Computed values

PBE0@PBE predicts that Li2TaNbO6 (space group R-3) (+1.2% biaxial strain in the (0001) plane) has a calculated minimum direct band gap of 5.440 eV.

TPSS predicts that PtAg (space group P63/mmc) has a volume per atom of 16.0 Å³ per atom.

PBE predicts that TaWMoN3 (space group R3) (+1.5% biaxial strain in the (0001) plane) has a volume per atom of 10.7 Å³ per atom.

When V (Im-3m) is measured, the density is 6 g/cm³ (bc cubic, 293 K) and a = 3.028 Å (bcc). PBE predicts that V (space group Im-3m) has a density of 6.244 g/cm3, an average nearest-neighbor distance of 2.601 Å, a unit-cell edge length a of 3.004 Å and a mean distance between the vanadium site and the 8 closest atoms of 2.601 Å.